Computed values

We ran r2SCAN on InAu3Mn in P2_1/m and found that its E_form is -0.21 eV/atom.
When RhNi9V2 in P4/mmm is calculated with r2SCAN, the E_form is -0.10 eV/atom.
When SnAl2Sc8 in C2/m is calculated with r2SCAN, the E_form is -0.33 eV/atom.
When UPa3Rb4O12 in Im-3m is calculated with r2SCAN, the E_form is -3.31 eV/atom.
We ran r2SCAN+U on BaFe(PO4)(OH) in P212121 and found that its E_form is -2.43 eV/atom.
When AsI3F6 in P-1 is calculated with r2SCAN+rVV10, the E_form is -1.61 eV/atom.
We ran r2SCAN on Cs2PdAuO4 in Amm2 and found that its E_form is -0.92 eV/atom.
When SnSc3CN in P-3m1 is calculated with r2SCAN, the E_form is -1.17 eV/atom.
When NiCuPbF6 in C2/c is calculated with r2SCAN+U, the E_form is -2.23 eV/atom.
When Zn2Cu8Mn in P-1 is calculated with r2SCAN, the E_form is -0.05 eV/atom.
We ran r2SCAN+rVV10 on RuLi2Br6 in P-31m and found that its E_form is -0.97 eV/atom.
When CaLa2Mg in P4/mmm is calculated with r2SCAN, the E_form is -0.02 eV/atom.